Computed values

Task: estimate the r2SCAN+rVV10 result for cubic carbon (110) deposited on zinc diselenide (110).
Answer: closest atomic contact across the interface 2.02 angstrom

Task: estimate the r2SCAN+rVV10 result for NiAl(110) on Ni2Si(210) (Co2Si structure).
Answer: work of interfacial separation per unit area 3.40 J/m², adhesion energy W<sub>ad</sub> (capped at twice the metal's surface energy) 3.40 J/m², equilibrium wetting angle θ<sub>eq</sub> 45 ° and interfacial spacing d 1.91 angstrom

Q: What does dielectric-dependent PBE0 give for amorphous Al0.8La0.2O1.5 on monolayer WSe2 (remark: a learned potential made the glass; this method failed its lab check)?
A: The calculated insulator bandgap E<sub>g</sub> is 6.725 eV.

Task: estimate the DFT-HSE06 result for P substituting for Si at the interface between CaF<sub>2</sub> and the Si(111) substrate (incorporated dose: 1.95x10^14 at/cm2) (remark: an idealized interface; this method failed its lab check).
Answer: energy on the substitutional site in the interior of Si relative to the main interface site 0.31 eV and relative energy when substituting for Si in the first Si atomic layer (main interface site = 0) 0.00 eV

Task: estimate the r2SCAN+rVV10 with HSE06 band edges result for magnesium fluoride (101)/lead sesquioxide (10-2).
Answer: E<sub>v</sub>(MgF<sub>2</sub>) - E<sub>v</sub>(Pb<sub>2</sub>O<sub>3</sub>) -3.36 eV and E<sub>c</sub>(MgF<sub>2</sub>) - E<sub>c</sub>(Pb<sub>2</sub>O<sub>3</sub>) 4.28 eV

Task: estimate the r2SCAN with HSE06 band edges result for largely disordered IrTi on an alumina substrate, interfacial oxygen 4.5 nm⁻² (remark: a learned potential made the glass; doubtful).
Answer: φ<sub>Bp</sub> 3.971 eV

Q: What does r2SCAN+rVV10 give for the rhenium diboride-type rhenium diboride (11−20)–iridium (111) interface?
A: The work of interfacial separation per unit area is 5.40 J/m², the adhesion energy W<sub>ad</sub> (capped at twice the metal's surface energy) is 5.40 J/m² and the interfacial spacing d is 1.80 angstrom.

Task: estimate the r2SCAN+rVV10 result for cubic niobium nitride (100) deposited on boron carbide (010) (remark: this method failed a lab check: work of separation).
Answer: interface separation energy 2.47 J/m²

Task: estimate the r2SCAN+rVV10 result for Ba<sub>3</sub>SnO (100) deposited on lead zirconate (001) (remark: this method failed a lab check: work of separation).
Answer: interface separation energy 1.15 J/m²

Q: What does r2SCAN with HSE06 band edges give for pentatantalum trisilicide deposited on silicon (001), with Sc segregated at the interface (remark: this method failed its lab check)?
A: The φ<sub>Bn</sub> is 0.36 eV and the φ<sub>Bp</sub> is 0.76 eV.

Task: estimate the HSE06 + spin-orbit coupling result for the Ga<sub>0.8125</sub>Al<sub>0.1875</sub>N/Al<sub>0.9375</sub>In<sub>0.0625</sub>N heterojunction, pseudomorphic on GaN(0001) (remark: this method failed a lab check: barrier for holes).
Answer: E<sub>v</sub>(Ga0.8125Al0.1875N) - E<sub>v</sub>(Al0.9375In0.0625N) 0.384 eV

Task: estimate the r2SCAN+rVV10 with HSE06 band edges result for SrN<sub>2</sub>O<sub>6</sub> (110)/InGaSb<sub>2</sub> (100) [zincblende (110)].
Answer: E<sub>v</sub>(SrN<sub>2</sub>O<sub>6</sub>) - E<sub>v</sub>(InGaSb<sub>2</sub>) -4.88 eV and E<sub>c</sub>(SrN<sub>2</sub>O<sub>6</sub>) - E<sub>c</sub>(InGaSb<sub>2</sub>) 0.79 eV